Crystal & Symmetry & Case & Method & Remark & Result \\
\hline
SrNiSeO6 & P312 & - & DFT-LDA & doubtful & one-third of the trace of the high-frequency dielectric tensor 5.827; orientationally averaged refractive index in the long-wavelength limit 2.414 \\
InAl2N3 & I-4m2 & +1% biaxial strain in the (001) plane, other dimensions held & hybrid DFT (HSE06) & - & calculated direct band gap 2.840 eV \\
cubic AuCa2Si & No. 225 & - & vdW-DF-cx & - & density of states within about 0.2 eV of the Fermi energy 0.506 states/eV per atom; Fermi-surface average of v_F 5.930 10⁵ m/s \\
cubic Fe7Mn & No. 225 & - & TM & - & density of states within about 0.2 eV of the Fermi energy 1.055 states/eV per atom; spin polarization around the Fermi energy -55.27 %; maximum local spin moment 3.090 Bohr magnetons \\